DFT results

Task: estimate the PBE result for InAs2AlN4 (space group P3m1).
Answer: formation energy from the elements 0.28 eV per atom